Simulation summary

tetragonal Y3PdAg2 (No. 123), under 1.5 GPa by r2SCAN+SOC => volume per atom 22.6 A^3/atom
tetragonal TiAu2 (No. 139), +2.4% biaxial strain in (100), no Poisson relaxation by MACE-MPA-0 (machine-learned potential) => lowest ω_opt(Γ) (< 0 if imaginary) 96.64 cm⁻¹
half-Heusler TiIrAs by DFT-PBEsol => directionally averaged hole effective mass (harmonic mean) 0.419 m₀, G_VRH 66.32 GPa, VRH Young's modulus 177.9 GPa, elastic stiffness constant C11 251.4 GPa, elastic stiffness constant C12 154.1 GPa
trigonal ordered LuTlS0.5Se1.5 (No. 156) by PET-OMAD-S (machine-learned potential) => lowest ω_opt(Γ) (< 0 if imaginary) 29.43 cm⁻¹
triclinic Ag2Pd2AuSn (No. 1) by rev-vdW-DF2 => density of states within about 0.4 eV of the Fermi energy 0.341 states/eV per atom
tetragonal Zr2Ir (No. 140), shear strain of +3% between the [100] and [001] directions by PET-OMat-S (machine-learned potential) (remark: without LO-TO splitting) => highest-frequency Γ mode without LO–TO splitting 193 cm⁻¹
Mg2HgZnTe4 (Pmm2) by hybrid DFT (HSE06) => theoretical Eg 1.81 eV
tetragonal magnesium indium selenide (No. 111) by hybrid DFT (HSE06) => volume per atom 28.9 A^3/atom